First-principles data

In1 Pt2 Sr1 Zn1 in I$\bar{4}$m2 was studied in HSE (remark: doubtful: it includes the strain energy of another functional's geometry), where its formation energy equals -0.8 eV per atom. Hf3 Sn2 Ti1 Zr2 in Fmmm was studied in PET-OMat-S (machine-learned potential), where its bulk modulus equals 102 GPa. LuInOSe2 in P4/nmm was studied in PBEsol+SOC, where its hole mass (harmonic mean over directions) equals 0.287 m_e. Nb4Pt in Fmmm was studied in r²SCAN, where its volume equals 17 Å³ per atom.